Calculated properties

1. gamma-Ba4Ta2O9 [P6_3/m], Ta-site Ru, 1/4 substitution: hybrid DFT (HSE06) calculated energy separation between the highest filled and lowest empty states 2.879 eV, net spin magnetisation per cell 3 μ_B, maximum local spin moment 1.715 μ_B
2. orthorhombic Cu1 O3 Y1 [Pnma], neutral O-site vacancy (next to 1 Cu), supercell of 40 atoms: DFT-PBEsol (remark: doubtful) net spin magnetisation per cell 0.146 μ_B, maximum local spin moment 0.173 μ_B
3. monoclinic S3 Se2 Y6 [C2/m], Y-site Lu (next to 6 S), 1/18 substitution: DFT (r2SCAN) DOS near E_F (about ±0.4 eV) 0.571 states/eV per atom
4. orthorhombic Au5 In1 Pd6 [Immm]: r²SCAN+SOC DOS near E_F (about ±0.4 eV) 0.430 states/eV per atom
5. orthorhombic Au4 Cu1 Ga1 [Cmmm], (010) facet, film 10.9 angstroms in thickness: DFT (r2SCAN) mean nearest-neighbour distance 2.677 angstrom, film thickness (nucleus to nucleus) 8.806 angstrom, shortest interatomic distance 2.660 angstrom
6. tetragonal Co2 Fe1 Ni1 [P4/mmm], Fe-site Cr, 1/8 substitution: DFT-PBEsol (remark: doubtful) substitution energy 0.3 eV
7. rhombohedral Ca1 Ni4 O8 [R-3m]: r²SCAN+rVV10 maximum local spin moment 1.691 μ_B
8. rhombohedral As1 P3 [R3]: mBJ calculated maximum gap around the Fermi energy 1.491 eV, calculated energy separation between the highest filled and lowest empty states 1.491 eV
9. cubic I6 Mn1 Rb2 [Fm-3m]: WC (remark: doubtful: it includes the strain energy of another functional's geometry) formation energy from the elements -1.0 eV/atom
10. tetragonal Ag1 Al3 [P4/nmm], (100) facet, film 7.2 angstroms in thickness: TM (remark: doubtful: it includes the strain energy of another functional's geometry) surface formation energy 1.3 J m-2
11. Mo1 Re1 S6 Ti1, free-standing 2D crystal: hybrid DFT (HSE06) work function Φ 5.6 eV
12. Ba2PtPd [P21/m], (010) surface, 6.9 Å film: PET-OMat-S (machine-learned potential) surface formation energy 0.5 J m-2
13. rhombohedral Cu1 Ge2 In1 O6 [R3]: LAK DOS near E_F (about ±0.4 eV) 0.663 states/eV per atom
14. cubic Al1 Fe4 Hf1 [F-43m]: PBEsol+DMFT largest long-lived d-shell local moment in the paramagnetic state 0.900 μ_B, maximum instantaneous local moment of a d shell 1.961 μ_B
15. orthorhombic Al2 Cu4 Sc1 Ti1 [Fddd], neutral Ti antisite on the Al site, relative to the pure elements, supercell of 32 atoms: PET-MAD-S 1.6 (machine-learned potential) E_f 1.8 eV
16. tetragonal In1 Zn12 [I4/mmm]: MVS DOS near E_F (about ±0.4 eV) 0.306 states/eV per atom